Compound, Method, Remark, Result
CH3C(C)N* → CH3CC* + N* on Mo(321), RPBE//rev-vdW-DF2, -, activation barrier from the adsorbed reactant 1.11 eV
the reaction HF* → F* + H* on Ni/Si-terminated NiSi(111), rev-vdW-DF2, this method missed its lab check, activation barrier from the adsorbed reactant 0.21 eV; energy of the transition state relative to the gas-phase reactant -0.03 eV